α-cristobalite SiO2(101) with 4.9 single Si-OH groups per nm², reaction O-H* + Si(nPr)(OMe)3 → O-Si(OMe)3* + C3H8 (first ligand exchange), 1.63 nm² surface cell
functional: ωB97M-V//r²SCAN+rVV10
remark: not checked against measurements
E_ads of the unreacted molecule (negative = bound): -1.16 eV
ΔE_rxn from the separated reactants to the separated products: -1.96 eV
energy change from the separated reactants to the separated products, at the energetically preferred site found: -2.10 eV
pre-desorption reaction energy, from separated reactants to adsorbed products: -2.11 eV
desorption energy of the gas-phase product: 0.15 eV